Simulation summary

Calculations on the reaction AlH* → Al* + H* on Al-terminated D023-ZrAl3(110) with RPBE//rev-vdW-DF2 yield an activation barrier from the adsorbed reactant of 0.39 eV.

Calculations on an O atom (of a hydroxyl; neighbours Ga at 1.93 Å (which has 5 O), In at 2.23 Å (6 O); H at 0.987 Å; 0.99 Å from the defect) at interstitial H (charge +1; as a hydroxyl; nearest metals Ga at 2.4 Å, In at 2.6 Å, Ga at 2.7 Å, Ga at 3.1 Å and Ga at 3.2 Å) in amorphous In-Ga-Zn oxide (In:Ga:Zn = 3:2:1) (1 eV broadening, energy scale calibrated to ZnO's measured peak) with r2SCAN with a full core hole (remark: not checked against measurements; a learned potential made the glass; includes a lasting rearrangement of the glass) yield a peak cross-section of the O K-edge absorption (1st of 3 peaks) of 1.07 Mb, a peak cross-section of the O K-edge absorption (2nd of 3 peaks) of 1.29 Mb and a peak cross-section of the O K-edge absorption (3rd of 3 peaks) of 0.39 Mb.

Calculations on a short-circuited Ru(0001)/Hf0.5Zr0.5O2(111)/Ru(0001) capacitor with a polar Pca2_1 film (6 cation planes thick, ordered alloy, hcp Ru strained to fit the film, single domain, polarization counted from cubic fluorite, with Ga in place of all the outermost cations and 1/2 O removed for each outermost cation at its top interface, polarized toward the top interface, at the interface that the polarization points toward) with r2SCAN+rVV10 (remark: not checked against measurements; an interface reacted) yield an areal density of contacts from the film's O to the electrode's Ru of 8.8 per nm², a shortest length of contacts from the film's O to the electrode's Ru of 1.99 Å, a mean length of contacts from the film's O to the electrode's Ru of 2.06 Å, an areal density of contacts from the film's Ga to the electrode's Ru of 24.3 per nm², a shortest length of contacts from the film's Ga to the electrode's Ru of 2.57 Å and a mean length of contacts from the film's Ga to the electrode's Ru of 2.83 Å.

With DD-r2SCAN, we obtain for N on O's site next to Sc on Zr's site in monoclinic ZrO2 [P21/c] (in its lowest form at each charge) (remark: the spin is unsure; not checked against measurements) a relaxation volume (charge +2, Fermi level at the valence band top) of 0.3 Å³, a relaxation volume (charge +2, Fermi level at the conduction band bottom) of 0.9 Å³, a slope of the formation energy with tensile biaxial strain in the (001) plane (charge +2, Fermi level at the valence band top) of 8 meV/% and a slope of the formation energy with tensile strain under uniaxial stress along [100] (charge +2, Fermi level at the valence band top) of -12 meV/%.

Calculations on gaseous PhNMe2 (name: N,N-dimethylaniline) with binary-encounter-Bethe (BEB) theory on G0W0 levels//ωB97X-D3(BJ) (remark: not checked against measurements) yield an electron energy at the peak of the ionization cross section of 72 eV.

With r²SCAN, we obtain for the Mg–C complex (Mg_{Hf}–C_{O}) in ferroelectric orthorhombic hafnia (charge +4, at a 4-fold site of O, C1 symmetry, atom: the defect's Mg, with 4 O, 1 C and 1 Hf as neighbours) an on-site force constant (stiffest axis, with all other atoms held) of 23.1 eV/Å², an on-site force constant (middle axis, with all other atoms held) of 16.0 eV/Å² and an on-site force constant (softest axis, with all other atoms held) of 3.21 eV/Å².

With ωB97X-D3(BJ), we obtain for the transition state of the gas-phase oxygen transfer Ir(C2H4)(acac) + N2O → IrO(C2H4)(acac) + N2 (triplet path; acac: acetylacetonate) a N-O distance (breaking bond) of 1.63 Å, a N-O Mayer bond order (breaking bond) of 0.61, a Ir-O distance (forming bond) of 2.27 Å and a Ir-O Mayer bond order (forming bond) of 0.47.

With HSE, we obtain for free-standing 1T-HfS2 ML with CO in place of one S atom (remark: the same atoms are lower as another defect; such values missed their lab check) a transition level above valence band (+2/0) of 1.14 eV, a transition level below conduction band (+2/0) of 1.04 eV and a transition level relative to the vacuum level (+2/0) of -5.92 eV.

Calculations on a parallel bilayer of H-WTe2 on ZrS2 sliding from AbC AbA to AbC BcB stacking (bottom-up stacking notation, uppercase anions, strained into a commensurate 1×1 cell) with r2SCAN+rVV10 (remark: not checked against measurements; rough, as the gap is nearly or fully closed) yield a change in the electrostatic potential step (vacuum above minus below) of -21.0 mV, a switchable 2D polarization (half the magnitude of the change in the vertical dipole per area) of 0.093 pC/m, an interlayer binding energy (in AbC AbA stacking) of 20.12 meV/Å², a sliding barrier (out of AbC AbA stacking) of 21.02 meV per unit cell, a sliding barrier per area (out of AbC AbA stacking) of 1.869 meV/Å² and a sliding barrier (out of AbC BcB stacking) of 10.14 meV per unit cell.

Calculations on the F–Al complex (F_{O}–Al_{La}) in hexagonal lanthana [#164] (charge 0, spin 1/2, on the O site with 6 La at a mean 2.73 Å, about C1 symmetry, nucleus: La with 7 O at 2.41 to 2.97 Å, 3.76 Å from the atom with the most spin) with r2SCAN on HSE06 geometries (remark: the cell is far too small for this state) yield a net spin on the atom (in its Voronoi cell) of 0.112 electrons.

Calculations on an O atom (bonded to 1 Ga and 3 Zn; 3.13 Å from the defect) at an O vacancy holding one H (charge -1; as H on metal; the missing O was bonded to 1 Ga and 2 Zn; nearest metals Zn at 1.3 Å, Zn at 2.0 Å, Ga at 2.7 Å, Ga at 3.2 Å and Ga at 3.4 Å) in gallium zinc oxide (amorphous, 1 Ga per 2 Zn) with LAK on r2SCAN geometries (remark: such values missed their lab check; a learned potential made the glass; metals trap two of the electrons, and in HSE06 such forms are almost never as stable as charge +1) yield a quadrupole coupling C_Q of ¹⁷O of 2.79 MHz.

Calculations on the band of the symmetric In-O stretch of OH bonded to In (mixed with the bend of OH bonded to In and Si; one mode per cell) at the reacting site before the step In-O-H* + HfCl4 → In-O-HfCl3* + HCl (earlier: InMe3 binds at O-H and loses Me as CH4, then H2O replaces the grafted group's Me with OH, releasing CH4 (twice)) on α-cristobalite SiO2(101) with 4.9 single silanols per nm² (1.6 nm² cell) with GGA-PBEsol yield a mean length of the stretching bonds of 2.023 Å.

Calculations on gaseous CoCl2(NMe3) (name: dichloro(trimethylamine)cobalt) with binary-encounter-Bethe (BEB) theory on G0W0 levels//ωB97X-D3(BJ) (remark: not checked against measurements) yield a peak total electron-impact ionization cross section of 20.7 Å² and an electron energy at the peak of the ionization cross section of 80 eV.

Calculations on the Sc–Sc complex (Sc_{Hf}–Sc_{Hf}) in ordered Hf0.5Zr0.5O2 [#7] (polar orthorhombic phase, Hf and Zr in alternate (001) planes, charge -1, spin 1/2, about C1 symmetry, nucleus: Sc with 7 O at 2.11 to 2.31 Å, part of the defect, 2.15 Å from the atom with the most spin) with DD-PBE0 on HSE06 geometries (remark: this charge is never the stable one) yield a net spin on the atom (in its Voronoi cell) of -0.011 electrons.

With HSE06 on r2SCAN geometries, we obtain for an O atom (bonded to 2 In and 1 Ga; 2.68 Å from the defect) at interstitial H (charge +1; as a hydroxyl; nearest metals In at 2.7 Å, In at 2.8 Å, In at 3.0 Å, Ga at 3.2 Å and Ga at 3.3 Å) in low-density amorphous InGaZnO4 (5.53 g/cm³) (remark: such values missed their lab check; a learned potential made the glass; includes a lasting rearrangement of the glass) a quadrupole coupling C_Q of ¹⁷O of 5.19 MHz.

With PBEsol on HSE06 geometries, we obtain for the vacancy–Hf complex (V_{O}–Hf_{Al}) in theta-aluminum oxide (charge 0, spin 1/2, on the Al site with 6 O at a mean 1.93 Å and the O site with 3 Al at a mean 1.79 Å, about Cs symmetry, nucleus: O with 2 Al at 1.75 to 1.89 Å and 1 Hf at 2.07 Å, 2.07 Å from the atom with the most spin, mean of 2 alike) (remark: the sign means little, as η is near 1) a quadrupole coupling eQVzz/h of ¹⁷O of -2.19 MHz.

With transition-state theory on RPBE//r2SCAN+rVV10, we obtain for the reaction AsH3(g) → AsH2* + H* (dissociative adsorption; AsH2 goes to the Al atom and H to the N atom) at two bonded surface atoms (bare Al and bare N) on clean (11-20) surface of AlN (in-plane supercell area of 1.07 nm²) (remark: r2SCAN+rVV10 missed its lab check on barriers; a higher saddle may lie on the way) a log10 of the rate of crossing the barrier in s⁻¹ (from the gas at 1 Torr, per free site, 1100 °C) of 0.5, a log10 of the rate of crossing the barrier in s⁻¹ (from the gas at 1 Torr, per free site, 1350 °C) of 1.0 and a log10 of the rate of crossing the barrier in s⁻¹ (from the gas at 1 Torr, per free site, 1600 °C) of 1.4.

Calculations on the ligand transfer F* + SiI4 → I* + SiFI3, which hands I to a top Hf atom (originally bonded to 6 F) on HfF4(100) (surface area of 1.52 nm² per cell) with transition-state theory on rev-vdW-DF2//r2SCAN+rVV10 (remark: r2SCAN+rVV10 missed its lab check on barriers) yield a log10 of the rate of crossing the barrier in s⁻¹ (from the gas at 1 Torr, per free site, 150 °C) of -7.8, a log10 of the rate of crossing the barrier in s⁻¹ (from the gas at 1 Torr, per free site, 250 °C) of -6.5, a log10 of the rate of crossing the barrier in s⁻¹ (from the gas at 1 Torr, per free site, 350 °C) of -5.6, a log10 of the rate constant of crossing the barrier in s⁻¹ (from the adsorbed state, 150 °C) of 0.2, a log10 of the rate constant of crossing the barrier in s⁻¹ (from the adsorbed state, 250 °C) of 2.4 and a log10 of the rate constant of crossing the barrier in s⁻¹ (from the adsorbed state, 350 °C) of 3.9.

With LDA on PBEsol geometries, we obtain for randomly distributed substitutional Pt on Ir sites in Ir (iridium) [#225] (5.8 for every 100 atomic sites of the perfect crystal) a density of states at the Fermi level of 0.90 states/(eV atom).

Calculations on the Sb–vacancy pair (E center) (V_{Ge}–Sb_{Ge}) in diamond-cubic germanium [#227] (at the measured lattice, charge 0, spin 1/2, about Cs symmetry, nucleus: Ge with 3 Ge at 2.47 to 2.57 Å, 3.64 Å from the atom with the most spin, mean of 2 alike) with HSE yield a net spin on the atom (in its Voronoi cell) of 0.016 electrons, a net s spin on the atom (in its PAW sphere) of 0.004 electrons and a net d spin on the atom (in its PAW sphere) of 0.002 electrons.

With harmonic transition-state theory on r2SCAN+rVV10//rev-vdW-DF2, we obtain for the surface reaction AlH(CH3)2Cl_ads → AlH(CH3)Cl_ads + CH3_ads on Ni2Al3(10-11), Al termination (remark: the same calculation in rev-vdW-DF2 missed its lab check on barriers) a log10 of the forward rate constant in s⁻¹ (200 °C) of 9.0, a log10 of the forward rate constant in s⁻¹ (300 °C) of 9.4, a log10 of the forward rate constant in s⁻¹ (400 °C) of 9.8 and a log10 of the backward rate constant in s⁻¹ (300 °C, per site at unit coverages) of 5.0.

Calculations on gaseous GeCl4(NH3) (name: amminetetrachlorogermanium) with binary-encounter-Bethe (BEB) theory on G0W0 levels//ωB97X-D3(BJ) (remark: this method missed its lab check) yield a peak total electron-impact ionization cross section of 20.1 Å².

With HSE06 ΔSCF, we obtain for a Si atom (bonded to 4 O at 1.57 to 1.74 Å; 2.3 Å from the defect's centre; 2.3 Å into the amorphous SiO2 from the interface) at interstitial H (charge +1; 1.2 Å into the amorphous SiO2 from the interface) in a stack of SiO2/strained-Si0.75Ge0.25(110) (in-plane lattice constant of Si) (remark: atoms' shifts narrowly missed their lab check; one small model of the interface; the frozen core made Si's shifts 12% too large in test molecules) a core-level Si 2p binding-energy shift (relative to the same atom without the defect) of 1.40 eV.

With optB88-vdW//rev-vdW-DF2, we obtain for Cl loss from adsorbed SiHCl3 to give SiHCl2* and Cl* on Ni/Si-terminated NiSi(111) with 7.8 atoms/nm² of predeposited Ni (in-plane cell area 1.16 nm²) (remark: not checked against measurements; an adsorbed state may be short-lived; it may split as it lands) a reaction energy (each species adsorbed separately) of -1.12 eV.